Calculated properties

1. β-Si3N4(0001) slab terminated by 6.0 NH2 and 6.0 NH per square nanometer of surface, N atom (in Cl2H3HfN2; bonded to H, N and Hf) of the adsorbed product of the step N-HfCl3* + N2H4 → N-HfCl2(NHNH2)* + HCl (earlier: HfCl4 binds at N-H and loses Cl as HCl), surface coverage 0.67 nm⁻²: HSE06 ΔSCF on r2SCAN+rVV10 geometries (remark: its lab check passed, but had no case like this; the product may have lower forms) N 1s binding energy (referenced to the vacuum level of the adsorbate-free surface, calibrated to one measured line) 402.24 eV, N 1s BE shift from the substrate signal 1.80 eV
2. am-SiO2 with a surface OH concentration of 4.1 per nm², N atom (in a molecule with no bond to the surface; bonded to 2 H and N; accepting 2 H bonds from O; one of 2 alike) of intact adsorbed N2H4, surface coverage 0.69 nm⁻²: PBEsol ΔSCF on r2SCAN+rVV10 geometries (remark: its lab check passed, but had no case like this; one small patch, and a learned potential made the glass; the surface is metastable, as it has a lower form) N 1s binding energy (referenced to the vacuum level of the adsorbate-free surface, calibrated to one measured line) 407.03 eV